Computed values

formula & symmetry & case & method & result \\
\hline
CoNi$_5$O$_6$ & P$\bar{3}$m1 & +2.4% (0001) biaxial strain, out-of-plane dimension fixed & AM05 & density of states N(E) averaged over approximately E$_F$ ± 0.4 eV 0.444 states/eV per atom; spin polarisation in the vicinity of the Fermi level -41.34 %; max. atomic spin moment m$_s$ 2.332 μ_B; energy relative to the unstrained structure 13.30 meV per atom; mean in-plane normal stress in the tension-positive convention 10.08 GPa \\
ordered GaSe$_{0.75}$S$_{0.25}$ & P3m1 & [1$\bar{1}$00] axis strained uniaxially by +2% & PET-OMat-S+D3(BJ) (machine-learned potential) & energy relative to the unstrained structure 2.460 meV per atom; σ (uniaxial, tension positive) 1.663 GPa \\